Calculated properties

FeIn2 (No. 70) by r2SCAN (remark: not the ground state; doubtful: it includes the strain energy of another functional's geometry) => E_f 0.3 eV per atom
Ag2HgSiS3Te (No. 8) by PET-OMAD-S (machine-learned potential) => E_f -0.3 eV per atom
Ba3SiCl2 (Immm) by r2SCAN => E_f -1.7 eV per atom
ZnGe2O5 (No. 2) by BLYP+D3(BJ) (remark: doubtful: it includes the strain energy of another functional's geometry) => E_f -1.5 eV per atom
ordered ZnAs0.75P1.25 (No. 1) by LDA (remark: doubtful: it includes the strain energy of another functional's geometry) => E_f -0.1 eV per atom
GaAl3BP5 (No. 160) by r2SCAN => E_f -0.5 eV per atom
NaCl-type mercury sulfide by LDA => E_f -0.3 eV per atom; vs experiment: HgS (red, P3121): formation enthalpy -58.24 kJ/mol (298 K)
Ag13In3 (No. 38) by r2SCAN => E_f 0.0 eV per atom
TaNi7 (P-6m2) by SCAN (remark: doubtful: it includes the strain energy of another functional's geometry) => E_f -0.1 eV per atom
CrTeBr (C2/m) by r2SCAN+rVV10 => E_f -0.8 eV per atom
La2FeRhO6 (No. 148) by SOGGA => E_f -2.3 eV per atom
Cd4Sb2S (No. 139) by PET-OMAD-S (machine-learned potential) => E_f 0.1 eV per atom